{"compound": "Sr2Ca5N10", "space_group": "C2/m", "method": "r2SCAN", "average volume per atom [Å3/atom]": 14.9}
{"compound": "Cs4Na2Se3", "space_group": "C2/m", "method": "PBE", "average volume per atom [Å3/atom]": 43.6}